Relaxed structures from a DFT study of an adatom of Sb on free-standing monolayer GaSe

They can include metastable forms and reference structures, such as a clean host or a free molecule. Learned potentials proposed many of the starting structures, and made any amorphous part.

A slab (Ga72SbSe72, charge -1), relaxed in r2SCAN+rVV10:
145
Lattice="22.5035 0 0 -11.2517 19.4886 0 0 0 21" pbc="T T F"
Se 11.225 2.169 7.249
Se 14.988 2.167 7.233
Se 18.744 2.164 7.241
Se -1.863 5.425 7.249
Se 13.099 5.425 7.234
Se 16.865 5.423 7.229
Se -3.742 8.673 7.221
Se 14.981 8.683 7.239
Se -5.612 11.92 7.231
Se -1.866 18.392 7.247
Se 1.887 18.396 7.238
Se 7.466 2.168 7.307
Se 9.348 5.416 7.286
Se 0.024 8.637 7.299
Se 3.763 8.637 7.323
Se 7.498 8.657 7.323
Se 11.23 8.676 7.282
Se -1.854 11.906 7.266
Se 1.904 11.897 7.288
Se 5.654 11.912 7.324
Se 13.099 11.936 7.301
Se 0.021 15.148 7.272
Se -3.747 15.161 7.297
Se 3.79 15.154 7.304
Se 5.647 18.397 7.274
Se 1.879 5.358 7.378
Se 5.602 5.38 7.352
Se 9.392 11.939 7.355
Se -7.519 15.186 7.428
Se 7.551 15.183 7.369
Se -5.651 18.412 7.432
Se 3.723 2.104 7.479
Se 11.29 15.212 7.46
Se -0.007 2.096 7.57
Se -9.406 18.432 7.601
Se 9.461 18.457 7.571
Ga 15.01 0.002 8.4
Ga 9.354 3.244 8.439
Ga 13.111 3.254 8.389
Ga 16.87 3.251 8.393
Ga -3.755 6.506 8.383
Ga 11.234 6.5 8.424
Ga 14.985 6.506 8.383
Ga -5.623 9.748 8.381
Ga -1.87 9.732 8.414
Ga 13.114 9.758 8.43
Ga -3.74 12.982 8.425
Ga 0.022 12.983 8.431
Ga 15.018 12.953 8.442
Ga -1.856 16.239 8.434
Ga 1.896 16.244 8.424
Ga 0.011 19.484 8.395
Ga 7.55 0.006 8.458
Ga 18.714 0.044 8.493
Ga 20.552 3.289 8.468
Ga -0.007 6.471 8.479
Ga 3.743 6.479 8.513
Ga 7.481 6.482 8.479
Ga 1.889 9.734 8.462
Ga 5.628 9.742 8.481
Ga 9.372 9.754 8.477
Ga 3.769 12.989 8.463
Ga 7.513 13.011 8.51
Ga 11.263 13.02 8.541
Ga -5.592 16.227 8.534
Ga 5.65 16.259 8.486
Ga 1.875 3.235 8.638
Ga 5.615 3.224 8.562
Ga 9.389 16.252 8.621
Ga -9.352 16.256 8.7
Ga -7.491 19.458 8.72
Ga 0.034 0.004 8.939
Ga 14.981 0.008 10.831
Ga 13.106 3.259 10.819
Ga 16.845 3.263 10.826
Ga 14.976 6.507 10.812
Ga 18.717 6.547 10.813
Ga -5.615 9.728 10.811
Ga -1.871 9.731 10.846
Ga 0.043 19.485 10.825
Ga 7.657 0.004 10.873
Ga 18.641 0.039 10.907
Ga 9.36 3.247 10.87
Ga 20.47 3.401 10.874
Ga -0.023 6.487 10.915
Ga 3.742 6.485 10.945
Ga 7.478 6.471 10.911
Ga 11.236 6.499 10.855
Ga 1.887 9.738 10.892
Ga 5.627 9.741 10.912
Ga 9.373 9.749 10.908
Ga 13.114 9.748 10.862
Ga 15.071 12.868 10.856
Ga -3.719 12.958 10.859
Ga 0.028 12.979 10.86
Ga 3.765 12.988 10.894
Ga 7.504 13.005 10.942
Ga -1.825 16.231 10.868
Ga 1.898 16.245 10.856
Ga 5.633 16.264 10.922
Ga 5.561 3.166 10.999
Ga 11.272 13.032 10.976
Ga -5.533 16.193 10.958
Ga 9.361 16.277 11.042
Ga 1.831 3.236 11.064
Ga -9.279 16.15 11.145
Ga -7.369 19.382 11.167
Ga 0.002 0.086 11.436
Se 11.258 2.163 11.989
Se 14.966 2.182 11.977
Se 9.383 5.409 12.037
Se 13.119 5.418 11.988
Se 16.845 5.442 11.963
Se -3.768 8.679 11.994
Se -0.005 8.673 12.032
Se 11.256 8.651 12.033
Se 15.005 8.66 11.98
Se -5.563 11.83 12.026
Se -1.842 11.886 12.01
Se 1.887 11.905 12.044
Se 0.043 15.142 12.016
Se 3.748 15.157 12.04
Se -1.755 18.389 12.036
Se 1.885 18.412 12.005
Se 7.541 2.148 12.074
Se 18.661 2.222 12.055
Se -0.224 2.467 12.123
Se 5.618 5.391 12.094
Se -1.976 5.539 12.058
Se 1.861 5.459 12.125
Se 7.501 8.65 12.062
Se 3.753 8.669 12.074
Se 5.624 11.902 12.073
Se 9.382 11.904 12.089
Se 13.159 11.881 12.06
Se -7.338 14.934 12.076
Se -3.649 15.097 12.056
Se 7.465 15.147 12.127
Se -5.326 18.366 12.099
Se 5.528 18.431 12.065
Se 9.141 18.436 12.146
Se 3.692 2.102 12.248
Se 11.244 15.162 12.216
Se -8.464 17.834 12.709
Sb -10.208 19.347 13.779

A slab (Ga72SbSe72, charge -1, net moment 2 μB), relaxed in r2SCAN+rVV10:
145
Lattice="22.5035 0 0 -11.2517 19.4886 0 0 0 21" pbc="T T F"
Se 3.726 2.178 7.303
Se 7.476 2.155 7.313
Se 11.234 2.16 7.299
Se 14.992 2.159 7.303
Se 18.741 2.152 7.29
Se -1.87 5.43 7.264
Se 1.877 5.42 7.313
Se 5.621 5.413 7.323
Se 9.36 5.409 7.306
Se 13.109 5.411 7.289
Se 16.867 5.411 7.282
Se -3.745 8.672 7.264
Se 0.015 8.669 7.304
Se 3.768 8.676 7.313
Se 7.509 8.675 7.327
Se 11.239 8.667 7.32
Se 14.988 8.669 7.292
Se -5.615 11.919 7.276
Se -1.862 11.918 7.306
Se 1.902 11.921 7.313
Se 5.661 11.934 7.349
Se 13.105 11.921 7.32
Se -3.744 15.153 7.314
Se 0.023 15.16 7.306
Se 3.79 15.17 7.342
Se -5.623 18.375 7.314
Se -1.872 18.398 7.306
Se 1.888 18.405 7.308
Se 5.658 18.405 7.347
Se 9.402 11.949 7.373
Se 7.556 15.186 7.387
Se 0 2.122 7.486
Se -9.377 18.405 7.511
Se 9.462 18.441 7.545
Se -7.554 15.2 7.552
Se 11.345 15.234 7.601
Ga -3.752 6.505 8.422
Ga 14.99 6.495 8.439
Ga -5.622 9.748 8.429
Ga -1.872 9.745 8.446
Ga 18.757 0.029 8.54
Ga 5.592 3.232 8.482
Ga 9.351 3.236 8.462
Ga 13.11 3.244 8.452
Ga 16.875 3.244 8.452
Ga 1.899 3.273 8.521
Ga 20.579 3.282 8.458
Ga -0.002 6.496 8.461
Ga 3.749 6.506 8.474
Ga 7.493 6.497 8.476
Ga 11.236 6.491 8.461
Ga 1.89 9.753 8.468
Ga 5.638 9.757 8.487
Ga 9.379 9.762 8.496
Ga 13.119 9.755 8.471
Ga 15.007 12.937 8.487
Ga -3.748 12.992 8.467
Ga 0.018 12.997 8.465
Ga 3.771 13.002 8.492
Ga 7.526 13.02 8.538
Ga -1.863 16.234 8.467
Ga 1.894 16.245 8.474
Ga -5.577 16.251 8.541
Ga 5.661 16.251 8.525
Ga -3.765 19.47 8.472
Ga -0.001 19.482 8.461
Ga 3.762 19.485 8.475
Ga 3.81 0.035 8.562
Ga 11.28 12.996 8.579
Ga 9.385 16.256 8.649
Ga 0.089 0.008 8.8
Ga -9.325 16.368 8.868
Ga 5.551 3.186 10.918
Ga 9.337 3.227 10.893
Ga 13.1 3.243 10.883
Ga 16.858 3.249 10.886
Ga 1.882 3.289 10.947
Ga 20.509 3.361 10.867
Ga -3.768 6.525 10.853
Ga -0.008 6.502 10.896
Ga 3.75 6.51 10.906
Ga 7.48 6.477 10.907
Ga 11.231 6.481 10.892
Ga 14.984 6.49 10.868
Ga -5.608 9.717 10.86
Ga -1.871 9.741 10.877
Ga 9.369 9.742 10.928
Ga 13.116 9.737 10.905
Ga 1.887 9.751 10.899
Ga 5.633 9.75 10.917
Ga 15.05 12.837 10.893
Ga -3.738 12.977 10.902
Ga 0.019 12.993 10.896
Ga 3.764 12.998 10.923
Ga -1.849 16.23 10.9
Ga 1.89 16.244 10.905
Ga -3.802 19.449 10.902
Ga -0.015 19.479 10.891
Ga 3.741 19.487 10.907
Ga 18.735 0.023 10.962
Ga 7.516 13.009 10.972
Ga 11.268 12.983 11.002
Ga -5.555 16.222 10.964
Ga 5.646 16.25 10.961
Ga -7.699 19.326 11.015
Ga 9.378 16.253 11.064
Ga 0.202 0.05 11.282
Ga -9.218 16.33 11.376
Se 7.472 2.142 12.05
Se 11.229 2.16 12.044
Se 14.976 2.176 12.044
Se -0.122 2.42 12.032
Se 13.116 5.408 12.04
Se 16.865 5.428 12.018
Se 15.01 8.646 12.026
Se -3.749 8.66 12.032
Se 0.003 8.674 12.042
Se -1.852 11.896 12.043
Se -1.876 18.397 12.048
Se 3.691 2.116 12.117
Se 18.712 2.213 12.09
Se 5.606 5.391 12.054
Se 9.361 5.395 12.054
Se -1.926 5.497 12.056
Se 1.878 5.469 12.08
Se 7.494 8.643 12.073
Se 11.247 8.636 12.061
Se 3.757 8.675 12.068
Se -5.566 11.823 12.07
Se 1.884 11.91 12.066
Se 5.626 11.905 12.09
Se 9.371 11.88 12.125
Se 13.153 11.858 12.119
Se -7.306 14.919 12.071
Se -3.673 15.123 12.09
Se 0.027 15.152 12.06
Se 3.75 15.161 12.082
Se -5.625 18.384 12.107
Se 1.862 18.409 12.06
Se 5.59 18.424 12.103
Se 9.312 18.444 12.148
Se 7.476 15.15 12.171
Se 11.238 15.111 12.192
Se -8.713 17.335 13.53
Sb -10.067 19.432 13.736

A slab (Ga72SbSe72, charge -1), relaxed in HSE06:
145
Lattice="22.6561 0 0 -11.328 19.6207 0 0 0 21" pbc="T T F"
Se 11.306 2.184 7.249
Se 15.091 2.183 7.239
Se 13.191 5.46 7.238
Se 16.978 5.459 7.235
Se -3.769 8.731 7.224
Se 15.085 8.738 7.24
Se -5.649 11.998 7.23
Se -1.876 18.517 7.244
Se 1.902 18.522 7.239
Se 7.52 2.182 7.301
Se 18.87 2.18 7.254
Se 5.641 5.414 7.341
Se -1.881 5.462 7.252
Se 9.415 5.451 7.28
Se 0.021 8.697 7.294
Se 3.786 8.695 7.311
Se 7.549 8.714 7.31
Se 11.309 8.731 7.276
Se -1.867 11.985 7.263
Se 1.915 11.978 7.28
Se 5.691 11.992 7.311
Se 9.456 12.017 7.339
Se 13.192 12.013 7.293
Se -3.771 15.263 7.289
Se 0.022 15.251 7.267
Se 3.813 15.258 7.296
Se 5.685 18.525 7.275
Se 1.888 5.395 7.37
Se -7.568 15.286 7.41
Se 7.598 15.287 7.356
Se 11.365 15.313 7.445
Se -5.687 18.536 7.415
Se 3.746 2.117 7.466
Se -0.012 2.112 7.555
Se -9.475 18.556 7.589
Se 9.523 18.584 7.556
Ga 7.599 0.004 8.445
Ga 15.112 0.003 8.398
Ga 9.42 3.265 8.428
Ga 13.201 3.275 8.389
Ga 16.983 3.275 8.396
Ga 11.311 6.543 8.415
Ga 15.088 6.549 8.383
Ga -3.783 6.551 8.382
Ga -5.662 9.814 8.377
Ga -1.883 9.799 8.407
Ga 1.901 9.8 8.446
Ga 13.205 9.822 8.42
Ga 15.119 13.044 8.429
Ga -3.765 13.07 8.414
Ga 0.022 13.071 8.419
Ga 3.794 13.077 8.446
Ga -1.867 16.349 8.421
Ga 1.909 16.353 8.415
Ga 0.012 19.617 8.389
Ga 18.845 0.039 8.49
Ga 5.651 3.243 8.542
Ga 20.697 3.312 8.468
Ga -0.008 6.517 8.468
Ga 3.768 6.521 8.494
Ga 7.533 6.525 8.462
Ga 5.666 9.806 8.461
Ga 9.436 9.818 8.458
Ga 7.564 13.098 8.488
Ga 11.339 13.105 8.519
Ga -5.632 16.337 8.515
Ga 5.687 16.368 8.471
Ga 1.882 3.253 8.62
Ga 9.451 16.364 8.598
Ga -9.416 16.363 8.674
Ga -7.543 19.586 8.694
Ga 0.028 0.008 8.924
Ga 13.197 3.279 10.843
Ga 15.08 6.551 10.837
Ga 18.842 6.594 10.836
Ga -5.654 9.797 10.831
Ga 0.042 19.617 10.844
Ga 7.703 0 10.886
Ga 15.083 0.007 10.854
Ga 18.774 0.032 10.93
Ga 9.426 3.268 10.884
Ga 16.958 3.286 10.853
Ga 20.615 3.426 10.9
Ga -0.023 6.535 10.929
Ga 7.53 6.517 10.918
Ga 11.312 6.541 10.871
Ga -1.884 9.799 10.864
Ga 1.899 9.805 10.901
Ga 5.664 9.806 10.916
Ga 9.436 9.813 10.914
Ga 13.205 9.812 10.876
Ga -7.485 12.961 10.868
Ga -3.744 13.048 10.873
Ga 0.028 13.068 10.874
Ga 3.789 13.076 10.902
Ga 7.554 13.091 10.945
Ga -1.837 16.341 10.88
Ga 1.911 16.353 10.871
Ga 5.669 16.371 10.932
Ga 5.602 3.194 11.004
Ga 3.768 6.53 10.95
Ga 11.345 13.112 10.977
Ga -5.572 16.304 10.964
Ga 9.42 16.387 11.045
Ga 1.84 3.257 11.072
Ga -9.341 16.251 11.143
Ga -7.42 19.512 11.166
Ga 0 0.096 11.45
Se 11.333 2.176 12.003
Se 15.068 2.195 11.997
Se 9.444 5.445 12.042
Se 13.206 5.455 12.003
Se 16.96 5.48 11.985
Se -3.793 8.743 12.008
Se -0.003 8.735 12.04
Se 11.33 8.711 12.039
Se 15.106 8.721 11.995
Se -5.603 11.917 12.034
Se -1.855 11.97 12.019
Se 1.9 11.986 12.047
Se 0.042 15.244 12.025
Se 3.773 15.256 12.046
Se -1.771 18.513 12.043
Se 1.896 18.533 12.017
Se 7.591 2.162 12.074
Se 18.79 2.235 12.068
Se -0.22 2.493 12.143
Se 5.658 5.431 12.093
Se 1.876 5.497 12.125
Se -1.987 5.583 12.071
Se 3.78 8.728 12.074
Se 7.551 8.709 12.061
Se 5.662 11.981 12.071
Se 9.442 11.982 12.086
Se 13.246 11.962 12.061
Se -7.39 15.043 12.081
Se -3.675 15.202 12.06
Se 7.515 15.245 12.126
Se -5.37 18.489 12.103
Se 5.567 18.55 12.076
Se 3.725 2.119 12.236
Se 11.319 15.256 12.203
Se 9.206 18.551 12.159
Se -8.527 17.954 12.691
Sb -10.246 19.497 13.776

A slab (Ga72SbSe72, charge -2, net moment 1 μB), relaxed in r2SCAN+rVV10:
145
Lattice="22.5035 0 0 -11.2517 19.4886 0 0 0 21" pbc="T T F"
Se 11.22 2.175 7.224
Se 14.987 2.176 7.214
Se 18.755 2.186 7.202
Se -1.856 5.41 7.248
Se 13.105 5.432 7.222
Se 16.869 5.43 7.213
Se -3.735 8.662 7.218
Se 14.988 8.684 7.236
Se -5.61 11.916 7.228
Se 0.015 15.151 7.241
Se -1.881 18.394 7.208
Se 1.862 18.404 7.208
Se 5.608 18.396 7.21
Se 7.456 2.179 7.267
Se 1.882 5.387 7.323
Se 5.613 5.397 7.321
Se 9.356 5.428 7.258
Se 0.023 8.65 7.269
Se 3.769 8.658 7.287
Se 7.511 8.68 7.293
Se 11.241 8.689 7.269
Se -1.857 11.905 7.25
Se 1.903 11.906 7.261
Se 5.66 11.926 7.293
Se 13.111 11.942 7.28
Se 9.405 11.962 7.325
Se -3.749 15.149 7.257
Se 3.783 15.16 7.271
Se 7.555 15.186 7.337
Se -5.651 18.39 7.347
Se 3.708 2.126 7.387
Se 0.015 2.105 7.461
Se -7.544 15.198 7.47
Se 11.334 15.237 7.511
Se -9.403 18.423 7.537
Se 9.403 18.436 7.462
Ga 14.992 0 8.366
Ga 18.69 0.041 8.416
Ga 9.341 3.249 8.405
Ga 20.604 3.249 8.446
Ga 13.106 3.256 8.37
Ga 16.883 3.252 8.368
Ga -3.743 6.491 8.378
Ga 0.004 6.481 8.445
Ga 7.49 6.503 8.445
Ga 11.237 6.511 8.405
Ga 14.993 6.507 8.375
Ga -5.614 9.745 8.377
Ga -1.865 9.736 8.4
Ga 1.891 9.743 8.43
Ga 5.636 9.758 8.448
Ga 13.123 9.777 8.421
Ga -3.741 12.99 8.412
Ga 0.019 12.99 8.405
Ga 3.771 12.998 8.432
Ga 15.018 12.956 8.443
Ga -1.871 16.241 8.396
Ga 1.888 16.25 8.391
Ga 5.653 16.269 8.442
Ga -3.745 19.484 8.404
Ga -0.018 19.484 8.369
Ga 5.579 3.216 8.496
Ga 3.743 6.493 8.468
Ga 9.384 9.785 8.452
Ga 7.523 13.023 8.483
Ga -5.584 16.238 8.505
Ga 1.875 3.24 8.565
Ga 11.281 13.025 8.552
Ga 9.392 16.273 8.596
Ga -7.495 19.474 8.704
Ga -9.335 16.341 8.791
Ga -11.25 19.482 8.851
Ga 14.953 0.003 10.796
Ga 18.602 0.045 10.828
Ga 9.342 3.246 10.836
Ga 13.102 3.257 10.799
Ga 16.869 3.259 10.8
Ga -3.751 6.498 10.808
Ga 11.238 6.507 10.835
Ga 14.992 6.503 10.804
Ga -5.591 9.706 10.808
Ga -1.864 9.734 10.83
Ga -3.723 12.974 10.847
Ga 0.025 12.99 10.835
Ga -1.848 16.238 10.832
Ga 1.887 16.252 10.822
Ga -3.724 19.47 10.822
Ga -0.018 19.483 10.799
Ga 5.566 3.189 10.932
Ga 20.592 3.284 10.867
Ga -0.008 6.495 10.88
Ga 3.749 6.506 10.899
Ga 7.488 6.504 10.876
Ga 1.89 9.747 10.862
Ga 5.637 9.763 10.878
Ga 9.39 9.792 10.884
Ga 13.124 9.766 10.854
Ga -7.42 12.849 10.852
Ga 3.768 13.001 10.862
Ga 7.52 13.027 10.916
Ga -5.543 16.227 10.928
Ga 5.638 16.275 10.88
Ga 1.852 3.276 10.997
Ga 11.307 13.106 10.987
Ga 9.382 16.319 11.022
Ga -7.841 19.413 11.183
Ga -9.191 16.25 11.278
Ga -11.002 19.462 11.354
Se 14.971 2.18 11.942
Se 7.512 2.145 12.018
Se 11.24 2.165 11.96
Se 18.687 2.208 12.009
Se 5.629 5.416 12.039
Se 9.379 5.413 12.003
Se 13.119 5.417 11.968
Se 16.857 5.429 11.955
Se -1.92 5.464 12.017
Se -3.737 8.642 11.98
Se 0.004 8.68 12.008
Se 3.764 8.687 12.036
Se 7.514 8.678 12.029
Se 11.259 8.66 12.011
Se 15.014 8.654 11.969
Se -5.54 11.807 12.017
Se -1.839 11.893 11.989
Se 1.889 11.916 12.011
Se 5.63 11.92 12.04
Se -3.655 15.115 12.034
Se 0.033 15.155 11.982
Se 3.745 15.171 12
Se -5.514 18.409 11.999
Se -1.839 18.399 11.988
Se 1.841 18.419 11.969
Se 5.501 18.437 12.021
Se 9.127 18.492 12.024
Se -0.088 2.342 12.12
Se 1.873 5.489 12.083
Se 9.396 11.936 12.069
Se 13.171 11.881 12.064
Se -7.283 14.902 12.069
Se 7.469 15.168 12.089
Se 3.719 2.207 12.19
Se 11.261 15.247 12.239
Se -8.429 17.785 13.048
Sb 11.752 18.524 13.798

A slab (Ga72SbSe72, charge -2, net moment 1 μB), relaxed in r2SCAN+rVV10:
145
Lattice="22.5035 0 0 -11.2517 19.4886 0 0 0 21" pbc="T T F"
Se 11.228 2.17 7.231
Se 14.987 2.167 7.21
Se 18.739 2.156 7.203
Se -1.873 5.435 7.21
Se 13.103 5.427 7.218
Se 16.864 5.424 7.212
Se -3.753 8.676 7.206
Se 14.981 8.688 7.221
Se -5.617 11.924 7.205
Se -1.861 11.903 7.238
Se 0.013 15.147 7.246
Se -1.87 18.392 7.222
Se 1.884 18.395 7.215
Se 5.639 18.394 7.245
Se 7.469 2.167 7.274
Se 1.879 5.356 7.334
Se 5.596 5.367 7.321
Se 9.35 5.414 7.264
Se 0.016 8.635 7.269
Se 3.755 8.628 7.289
Se 7.492 8.647 7.287
Se 11.231 8.676 7.254
Se 1.893 11.891 7.258
Se 5.639 11.898 7.283
Se 9.385 11.932 7.316
Se 13.094 11.945 7.261
Se 3.772 15.146 7.266
Se -7.502 15.192 7.345
Se -3.743 15.164 7.254
Se 7.528 15.167 7.318
Se 11.266 15.217 7.387
Se -0.01 2.126 7.461
Se 3.725 2.061 7.505
Se -9.404 18.428 7.526
Se -5.679 18.427 7.46
Se 9.434 18.423 7.452
Ga 7.542 0.008 8.436
Ga 15.012 -0.001 8.375
Ga 18.742 0.021 8.443
Ga 9.349 3.239 8.416
Ga 16.879 3.244 8.366
Ga 13.115 3.254 8.372
Ga 20.566 3.283 8.417
Ga -3.752 6.507 8.365
Ga -0.008 6.462 8.44
Ga 7.472 6.473 8.448
Ga 11.234 6.505 8.4
Ga 14.988 6.513 8.366
Ga -1.875 9.732 8.389
Ga 1.882 9.727 8.429
Ga 5.62 9.731 8.443
Ga -5.628 9.765 8.366
Ga 9.366 9.753 8.44
Ga 13.112 9.778 8.4
Ga -7.494 12.992 8.4
Ga -3.749 12.992 8.393
Ga 0.013 12.98 8.402
Ga 3.761 12.983 8.427
Ga -1.867 16.237 8.407
Ga 1.888 16.239 8.396
Ga 5.642 16.247 8.442
Ga 0.007 19.481 8.373
Ga 5.616 3.21 8.546
Ga 3.736 6.466 8.48
Ga 7.501 13.003 8.464
Ga 11.258 13.049 8.492
Ga -5.602 16.212 8.5
Ga 1.857 3.223 8.593
Ga 9.382 16.247 8.562
Ga -9.36 16.252 8.697
Ga 0.005 0 8.842
Ga -7.564 19.406 8.78
Ga 7.667 0.005 10.845
Ga 15 0.002 10.805
Ga 9.358 3.244 10.848
Ga 13.117 3.257 10.801
Ga 16.866 3.253 10.798
Ga 20.52 3.355 10.829
Ga -3.776 6.54 10.795
Ga 11.238 6.507 10.831
Ga 14.984 6.517 10.796
Ga -1.878 9.731 10.82
Ga -5.627 9.766 10.796
Ga 13.114 9.779 10.832
Ga -7.469 12.983 10.817
Ga -3.733 12.973 10.829
Ga 0.016 12.976 10.832
Ga -1.845 16.228 10.842
Ga 1.89 16.239 10.827
Ga 0.052 19.481 10.803
Ga 18.705 0.016 10.863
Ga -0.021 6.472 10.878
Ga 3.733 6.466 10.912
Ga 7.47 6.465 10.88
Ga 1.879 9.728 10.859
Ga 5.617 9.728 10.874
Ga 9.366 9.755 10.871
Ga 3.756 12.981 10.858
Ga 7.492 12.991 10.894
Ga 11.274 13.079 10.927
Ga -5.575 16.18 10.922
Ga 5.624 16.25 10.876
Ga 5.557 3.15 10.981
Ga 1.814 3.207 11.019
Ga 9.34 16.248 10.994
Ga -9.489 16.582 11.174
Ga -11.098 19.28 11.347
Ga -7.413 19.326 11.267
Se 16.851 5.436 11.94
Se 11.265 2.163 11.964
Se 14.98 2.178 11.952
Se 18.685 2.203 12.008
Se -0.192 2.339 12.027
Se 9.384 5.412 12.006
Se 13.122 5.422 11.965
Se -1.962 5.508 12.019
Se 7.496 8.646 12.024
Se -3.777 8.687 11.967
Se -0.012 8.664 11.997
Se 3.746 8.656 12.037
Se 11.255 8.664 11.999
Se 14.998 8.675 11.956
Se -5.6 11.885 11.984
Se -1.855 11.887 11.979
Se 1.878 11.898 12.008
Se 5.612 11.888 12.032
Se 9.378 11.909 12.034
Se 13.152 11.915 12.013
Se -7.45 15.064 11.992
Se -3.666 15.101 12.028
Se 0.033 15.138 11.985
Se 3.737 15.149 12.004
Se -1.743 18.387 12.011
Se 1.899 18.407 11.977
Se 5.559 18.422 12.014
Se 7.55 2.146 12.057
Se 1.854 5.44 12.086
Se 5.617 5.388 12.065
Se 7.435 15.124 12.079
Se -5.294 18.35 12.063
Se 9.181 18.395 12.115
Se 3.683 2.115 12.232
Se 11.2 15.169 12.187
Se -8.362 17.898 13.034
Sb 1.086 0.044 13.797

A slab (Ga72SbSe72, charge -2, net moment 1 μB), relaxed in r2SCAN+rVV10:
145
Lattice="22.5035 0 0 -11.2517 19.4886 0 0 0 21" pbc="T T F"
Se -0.013 2.249 6.619
Se -9.322 18.352 6.637
Se 3.747 2.16 6.738
Se 1.89 5.44 6.746
Se 5.637 5.418 6.748
Se 18.78 2.129 6.839
Se 7.515 2.164 6.752
Se 11.276 2.164 6.773
Se 15.035 2.165 6.782
Se -1.877 5.429 6.771
Se 9.393 5.416 6.766
Se 13.145 5.413 6.779
Se 16.893 5.405 6.79
Se -3.747 8.674 6.776
Se 0.008 8.682 6.761
Se 3.766 8.683 6.759
Se 7.517 8.673 6.777
Se 11.264 8.669 6.786
Se 15.01 8.669 6.788
Se -5.624 11.917 6.786
Se -1.866 11.92 6.777
Se 1.894 11.927 6.783
Se 5.644 11.934 6.78
Se 9.395 11.926 6.794
Se 13.121 11.932 6.806
Se -7.505 15.152 6.786
Se -3.74 15.159 6.77
Se 0.02 15.164 6.78
Se 3.786 15.17 6.814
Se -5.604 18.404 6.757
Se -1.854 18.407 6.764
Se 1.902 18.402 6.779
Se 5.665 18.398 6.824
Se 7.555 15.212 6.937
Se 11.198 15.206 6.924
Se 9.421 18.438 6.854
Ga -1.83 3.236 7.93
Ga 1.829 3.233 7.87
Ga 5.615 3.237 7.896
Ga 9.388 3.241 7.917
Ga 13.162 3.237 7.935
Ga -3.737 6.502 7.939
Ga 0.007 6.503 7.911
Ga 3.757 6.506 7.908
Ga 7.507 6.495 7.917
Ga 11.268 6.496 7.932
Ga 15.024 6.492 7.941
Ga -5.616 9.754 7.942
Ga -1.866 9.751 7.93
Ga 1.887 9.754 7.924
Ga 5.636 9.766 7.928
Ga 9.388 9.764 7.944
Ga 13.136 9.76 7.947
Ga -3.744 13.002 7.935
Ga 0.013 13.002 7.937
Ga -5.627 16.246 7.925
Ga -1.864 16.245 7.928
Ga -7.543 19.457 7.883
Ga -3.742 19.483 7.917
Ga 0.027 19.479 7.93
Ga 0.162 0.106 7.964
Ga 16.92 3.227 7.963
Ga -7.497 13.008 7.956
Ga 3.772 13.008 7.956
Ga 7.521 13.003 7.975
Ga 11.248 13.016 7.997
Ga 1.901 16.245 7.952
Ga -9.366 16.292 7.959
Ga 5.637 16.272 8.036
Ga 3.792 19.481 7.956
Ga 7.554 19.452 8.108
Ga 9.39 16.394 8.168
Ga 1.809 3.193 10.307
Ga 5.605 3.228 10.325
Ga 9.383 3.237 10.349
Ga 0.013 6.498 10.343
Ga 3.745 6.488 10.337
Ga 7.502 6.485 10.348
Ga -7.616 19.451 10.319
Ga -3.762 19.48 10.347
Ga -1.832 3.239 10.375
Ga 13.165 3.23 10.366
Ga 16.931 3.21 10.392
Ga -3.736 6.499 10.369
Ga 11.268 6.489 10.362
Ga 15.028 6.488 10.372
Ga -1.865 9.749 10.362
Ga 1.884 9.747 10.356
Ga 5.624 9.745 10.359
Ga -5.615 9.754 10.373
Ga 9.386 9.753 10.377
Ga 13.14 9.751 10.378
Ga -7.501 13.013 10.387
Ga -3.746 13.004 10.367
Ga 0.009 13.001 10.368
Ga 3.766 13.004 10.389
Ga 7.504 12.973 10.396
Ga 11.25 13.004 10.423
Ga -1.87 16.246 10.36
Ga 1.896 16.246 10.385
Ga -9.393 16.299 10.398
Ga -5.633 16.253 10.357
Ga 10.851 19.391 10.373
Ga 0.028 19.477 10.36
Ga 3.85 19.465 10.384
Ga 5.639 16.284 10.471
Ga 9.387 16.366 10.65
Ga 7.861 19.395 10.575
Se 0.005 2.161 11.529
Se 3.726 2.152 11.451
Se 7.495 2.166 11.493
Se 11.262 2.164 11.508
Se 15.024 2.161 11.535
Se -1.855 5.438 11.509
Se 1.884 5.399 11.471
Se 5.624 5.398 11.49
Se 9.382 5.406 11.506
Se 13.141 5.407 11.519
Se 16.897 5.414 11.528
Se 3.753 8.65 11.508
Se 7.502 8.647 11.508
Se -3.739 8.674 11.525
Se 0.012 8.667 11.51
Se 11.263 8.651 11.524
Se 15.016 8.66 11.527
Se -5.614 11.919 11.531
Se -1.869 11.916 11.519
Se 1.877 11.906 11.522
Se 5.618 11.879 11.544
Se -7.491 15.176 11.529
Se -3.747 15.17 11.516
Se -0.002 15.164 11.523
Se -9.467 18.447 11.503
Se -5.652 18.423 11.481
Se -1.872 18.413 11.509
Se 1.897 18.416 11.519
Se 18.804 2.188 11.56
Se 9.381 11.886 11.568
Se 13.146 11.899 11.551
Se 3.734 15.147 11.567
Se 7.461 15.076 11.598
Se 11.305 15.13 11.605
Se 5.643 18.423 11.616
Se 9.166 18.126 12.364
Sb 8.034 16.984 14.381
